Computed values

Within r2SCAN, HfZrCu (space group Cmcm) is found to have an electronic density of states N(E$_F$) with SO coupling of 0.49 per eV per atom and a cohesive energy including spin-orbit coupling of 5.31 eV per atom.